amorphous Ga2O3, H atom (neighbours Ga at 1.68 Å (which has 3 O), Ga at 1.71 Å (3 O); nearest O at 2.48 and 2.65 Å) at an O vacancy holding one H (charge +1; as H on metal; the missing O was bonded to 3 Ga; nearest metals Ga at 1.9 Å, Ga at 1.9 Å, Ga at 2.2 Å, Ga at 3.2 Å and Ga at 3.4 Å) by HSE06 on r2SCAN geometries (remark: such values missed their lab check, which had only other elements; a learned potential made the glass) => ²H C_Q 0.078 MHz, asymmetry parameter η of the electric field gradient tensor 0.38
amorphous In-Zn-O with In:Zn = 1:5, H atom (of a hydroxyl; nearest O at 0.994 and 3.08 Å; its O has Zn at 1.91 Å (which has 4 O), Zn at 1.94 Å (4 O), Zn at 2.13 Å (5 O)) at interstitial H (charge -1; as a hydroxyl; nearest metals Zn at 2.0 Å, Zn at 2.3 Å, Zn at 2.5 Å, Zn at 2.5 Å and Zn at 2.8 Å) by HSE06 on r2SCAN geometries (remark: such values missed their lab check, which had only other elements; a learned potential made the glass; it may ionize in a larger cell; metals trap two of the electrons, and in HSE06 such forms are almost never as stable as charge +1) => ²H C_Q 0.215 MHz, asymmetry parameter η of the electric field gradient tensor 0.07
amorphous 2:1:3 indium-gallium-zinc oxide, H atom (neighbours In at 1.79 Å (which has 4 O), In at 2.31 Å (5 O); nearest O at 2.43 and 2.63 Å) at an O vacancy holding one H (charge +1; as H on metal; the missing O was bonded to 3 In and 1 Zn; nearest metals In at 2.0 Å, Zn at 2.3 Å, In at 2.4 Å, In at 2.5 Å and Zn at 2.8 Å) by LAK on r2SCAN geometries (remark: such values missed their lab check, which had only other elements; a learned potential made the glass) => ²H C_Q 0.049 MHz, asymmetry parameter η of the electric field gradient tensor 0.21
amorphous Ga-Zn oxide (Ga:Zn = 1:5), H atom (neighbours Zn at 1.64 Å (which has 2 O), Ga at 1.83 Å (4 O), Zn at 2.20 Å (3 O); nearest O at 2.35 and 2.61 Å) at an O vacancy holding one H (charge -1; as H on metal; the missing O was bonded to 1 Ga and 3 Zn; nearest metals Zn at 1.6 Å, Zn at 2.2 Å, Zn at 2.2 Å, Ga at 2.3 Å and Zn at 3.3 Å) by r2SCAN meta-GGA (remark: such values missed their lab check, which had only other elements; a learned potential made the glass; it may ionize in a larger cell; metals trap two of the electrons, and in HSE06 such forms are almost never as stable as charge +1) => ²H C_Q 0.062 MHz, asymmetry parameter η of the electric field gradient tensor 0.50
amorphous In-Zn-O with In:Zn = 2:1, H atom (of a hydroxyl; nearest O at 0.993 and 1.74 Å; its O has In at 2.23 Å (which has 5 O), In at 2.25 Å (5 O), In at 2.29 Å (6 O)) at interstitial H (charge +1; as a hydroxyl; nearest metals Zn at 2.3 Å, In at 2.6 Å, In at 2.7 Å, In at 2.8 Å and In at 3.0 Å) by r2SCAN meta-GGA (remark: such values missed their lab check, which had only other elements; a learned potential made the glass) => ²H C_Q 0.210 MHz, asymmetry parameter η of the electric field gradient tensor 0.06
amorphous In-Ga-O with In:Ga = 2:1, H atom (of a hydroxyl; nearest O at 0.973 and 2.00 Å; its O has In at 2.26 Å (which has 6 O), In at 2.32 Å (6 O)) at interstitial H (charge +1; as a hydroxyl; nearest metals In at 2.5 Å, Ga at 2.6 Å, In at 2.6 Å, Ga at 2.8 Å and In at 2.8 Å) by HSE06 on r2SCAN geometries (remark: such values missed their lab check, which had only other elements; a learned potential made the glass) => ²H C_Q 0.271 MHz, asymmetry parameter η of the electric field gradient tensor 0.04
amorphous 3:1:2 indium-gallium-zinc oxide, H atom (neighbours Zn at 1.85 Å (which has 3 O), Zn at 1.88 Å (3 O), In at 2.04 Å (5 O); nearest O at 2.93 and 2.98 Å) at an O vacancy holding one H (charge +1; as H on metal; the missing O was bonded to 1 In and 2 Zn; nearest metals Zn at 1.9 Å, Zn at 2.0 Å, In at 2.1 Å, In at 3.3 Å and Ga at 3.4 Å) by r2SCAN meta-GGA (remark: such values missed their lab check, which had only other elements; a learned potential made the glass) => ²H C_Q -0.030 MHz, asymmetry parameter η of the electric field gradient tensor 0.50
amorphous 1:3:6 indium-gallium-zinc oxide, H atom (neighbours Zn at 1.66 Å (which has 3 O), Zn at 1.68 Å (3 O); nearest O at 2.78 and 2.96 Å) at an O vacancy holding one H (charge +1; as H on metal; the missing O was bonded to 4 Zn; nearest metals Zn at 2.0 Å, Zn at 2.0 Å, Zn at 2.9 Å, Zn at 2.9 Å and Zn at 3.3 Å) by HSE06 on r2SCAN geometries (remark: such values missed their lab check, which had only other elements; a learned potential made the glass) => ²H C_Q 0.050 MHz, asymmetry parameter η of the electric field gradient tensor 0.89
amorphous In-Ga oxide (In:Ga = 1:1), H atom (neighbours In at 1.86 Å (which has 4 O), In at 1.97 Å (5 O); nearest O at 2.64 and 2.74 Å) at an O vacancy holding one H (charge -1; as H on metal; the missing O was bonded to 4 In; nearest metals In at 2.0 Å, In at 2.1 Å, In at 2.3 Å, In at 2.4 Å and In at 3.8 Å) by HSE06 on r2SCAN geometries (remark: such values missed their lab check, which had only other elements; a learned potential made the glass; it may ionize in a larger cell; metals trap two of the electrons, and in HSE06 such forms are almost never as stable as charge +1) => ²H C_Q 0.049 MHz, asymmetry parameter η of the electric field gradient tensor 0.45
amorphous 1:2:1 indium-gallium-zinc oxide, H atom (of a hydroxyl; nearest O at 0.983 and 1.79 Å; its O has Zn at 2.06 Å (which has 4 O), In at 2.20 Å (6 O), In at 2.32 Å (6 O)) at interstitial H (charge +1; as a hydroxyl; nearest metals Zn at 2.4 Å, Ga at 2.4 Å, In at 2.6 Å, In at 2.6 Å and In at 2.7 Å) by r2SCAN meta-GGA (remark: such values missed their lab check, which had only other elements; a learned potential made the glass) => ²H C_Q 0.235 MHz, asymmetry parameter η of the electric field gradient tensor 0.02
amorphous 10:1:1 indium-gallium-zinc oxide, H atom (neighbours In at 1.73 Å (which has 3 O); nearest O at 2.56 and 3.03 Å) at an O vacancy holding one H (charge +1; as H on metal; the missing O was bonded to 4 In; nearest metals In at 2.0 Å, In at 2.5 Å, In at 2.6 Å, In at 3.4 Å and In at 4.2 Å) by HSE06 on r2SCAN geometries (remark: such values missed their lab check, which had only other elements; a learned potential made the glass) => ²H C_Q 0.061 MHz, asymmetry parameter η of the electric field gradient tensor 0.03
amorphous Ga-Zn-O with Ga:Zn = 2:1, H atom (of a hydroxyl; nearest O at 0.973 and 2.04 Å; its O has Zn at 2.03 Å (which has 4 O), Ga at 2.09 Å (5 O), Zn at 2.09 Å (4 O)) at interstitial H (charge +1; as a hydroxyl; nearest metals Ga at 2.3 Å, Zn at 2.5 Å, Zn at 2.5 Å, Ga at 2.9 Å and Ga at 3.1 Å) by LAK on r2SCAN geometries (remark: such values missed their lab check, which had only other elements; a learned potential made the glass) => ²H C_Q 0.276 MHz, asymmetry parameter η of the electric field gradient tensor 0.03
amorphous In-Ga-O with In:Ga = 3:1, H atom (of a hydroxyl; nearest O at 0.973 and 1.98 Å; its O has Ga at 2.05 Å (which has 6 O), In at 2.15 Å (6 O)) at interstitial H (charge +1; as a hydroxyl; nearest metals Ga at 2.2 Å, In at 2.6 Å, In at 3.0 Å, Ga at 3.1 Å and In at 3.2 Å) by HSE06 on r2SCAN geometries (remark: such values missed their lab check, which had only other elements; a learned potential made the glass) => ²H C_Q 0.276 MHz, asymmetry parameter η of the electric field gradient tensor 0.07
amorphous Ga-Zn-O with Ga:Zn = 1:1, H atom (neighbours Zn at 1.63 Å (which has 3 O), Zn at 1.74 Å (3 O); nearest O at 2.55 and 2.71 Å) at an O vacancy holding one H (charge -1; as H on metal; the missing O was bonded to 1 Ga and 3 Zn; nearest metals Zn at 1.7 Å, Zn at 1.9 Å, Ga at 2.2 Å, Zn at 2.6 Å and Ga at 3.2 Å) by r2SCAN meta-GGA (remark: such values missed their lab check, which had only other elements; a learned potential made the glass; metals trap two of the electrons) => ²H C_Q 0.075 MHz, asymmetry parameter η of the electric field gradient tensor 0.16
low-density a-InGaZnO$_4$ (ρ = 4.75 g/cm³), H atom (neighbours Ga at 1.61 Å (which has 3 O), Zn at 1.95 Å (3 O); nearest O at 2.56 and 2.61 Å) at an O vacancy holding two H (charge 0; as two H on metals; the missing O was bonded to 2 In, 1 Ga and 1 Zn; nearest metals In at 2.0 Å, Ga at 2.3 Å, Zn at 2.6 Å, In at 2.6 Å and Zn at 3.5 Å) by HSE06 on r2SCAN geometries (remark: such values missed their lab check, which had only other elements; a learned potential made the glass; includes a lasting rearrangement of the glass) => ²H C_Q 0.067 MHz, asymmetry parameter η of the electric field gradient tensor 0.20
amorphous 3:1:1 indium-gallium-zinc oxide, H atom (neighbours Ga at 1.55 Å (which has 4 O), Ga at 2.14 Å (4 O); nearest O at 2.52 and 2.52 Å; H at 2.26 Å) at an O vacancy holding two H (charge 0; as two H on metals; the missing O was bonded to 1 In and 2 Ga; nearest metals Ga at 2.0 Å, Ga at 2.2 Å, In at 2.7 Å, In at 3.4 Å and In at 3.6 Å) by HSE06 on r2SCAN geometries (remark: such values missed their lab check, which had only other elements; a learned potential made the glass) => ²H C_Q 0.088 MHz, asymmetry parameter η of the electric field gradient tensor 0.12
amorphous 1:4:1 indium-gallium-zinc oxide, H atom (of a hydroxyl; nearest O at 0.983 and 1.88 Å; its O has Ga at 1.91 Å (which has 4 O), Ga at 1.93 Å (5 O)) at interstitial H (charge +1; as a hydroxyl; nearest metals Ga at 2.4 Å, Ga at 2.4 Å, Ga at 2.8 Å, Zn at 2.9 Å and Ga at 3.0 Å) by LAK on r2SCAN geometries (remark: such values missed their lab check, which had only other elements; a learned potential made the glass) => ²H C_Q 0.238 MHz, asymmetry parameter η of the electric field gradient tensor 0.09
amorphous In-Zn-O with In:Zn = 1:2, H atom (of a hydroxyl; nearest O at 0.986 and 1.74 Å; its O has Zn at 1.99 Å (which has 4 O), Zn at 2.03 Å (4 O), Zn at 2.12 Å (6 O)) at interstitial H (charge +1; as a hydroxyl; nearest metals Zn at 2.3 Å, Zn at 2.4 Å, In at 2.5 Å, Zn at 2.5 Å and Zn at 2.6 Å) by r2SCAN meta-GGA (remark: such values missed their lab check, which had only other elements; a learned potential made the glass) => ²H C_Q 0.223 MHz, asymmetry parameter η of the electric field gradient tensor 0.05
amorphous In-Zn-O with In:Zn = 5:1, H atom (neighbours In at 1.83 Å (which has 4 O), In at 2.20 Å (5 O); nearest O at 2.75 and 2.78 Å) at an O vacancy holding one H (charge +1; as H on metal; the missing O was bonded to 3 In; nearest metals In at 2.0 Å, In at 2.3 Å, In at 2.3 Å, Zn at 3.0 Å and In at 3.4 Å) by r2SCAN meta-GGA (remark: such values missed their lab check, which had only other elements; a learned potential made the glass) => ²H C_Q 0.045 MHz, asymmetry parameter η of the electric field gradient tensor 0.45
amorphous In-Zn-O with In:Zn = 1:3, H atom (of a hydroxyl; nearest O at 0.968 and 2.61 Å; its O has Zn at 1.99 Å (which has 4 O), In at 2.35 Å (6 O), Zn at 2.42 Å (5 O)) at interstitial H (charge -1; as a hydroxyl; nearest metals Zn at 2.4 Å, Zn at 2.7 Å, Zn at 2.7 Å, In at 2.8 Å and In at 2.9 Å) by HSE06 on r2SCAN geometries (remark: such values missed their lab check, which had only other elements; a learned potential made the glass; it may ionize in a larger cell; metals trap two of the electrons, and in HSE06 such forms are almost never as stable as charge +1; includes a lasting rearrangement of the glass) => ²H C_Q 0.303 MHz, asymmetry parameter η of the electric field gradient tensor 0.03
amorphous 1:3:2 indium-gallium-zinc oxide, H atom (neighbours Zn at 1.72 Å (which has 3 O), Zn at 1.75 Å (3 O); nearest O at 2.71 and 2.80 Å) at an O vacancy holding two H (charge 0; as two H on metals; the missing O was bonded to 1 Ga and 3 Zn; nearest metals Zn at 1.7 Å, Zn at 2.0 Å, Ga at 2.3 Å, Zn at 2.9 Å and Ga at 3.2 Å) by HSE06 on r2SCAN geometries (remark: such values missed their lab check, which had only other elements; a learned potential made the glass) => ²H C_Q -0.040 MHz, asymmetry parameter η of the electric field gradient tensor 0.87
amorphous Ga-Zn-O with Ga:Zn = 1:2, H atom (neighbours Ga at 1.59 Å (which has 3 O), Zn at 1.74 Å (3 O); nearest O at 2.35 and 2.52 Å) at interstitial H (charge -1; as H on metal; nearest metals Ga at 1.6 Å, Zn at 1.7 Å, Zn at 2.8 Å, Ga at 3.1 Å and Zn at 3.4 Å) by HSE06 on r2SCAN geometries (remark: such values missed their lab check, which had only other elements; a learned potential made the glass; usually not the lowest form at this charge; includes a lasting rearrangement of the glass) => ²H C_Q 0.074 MHz, asymmetry parameter η of the electric field gradient tensor 0.41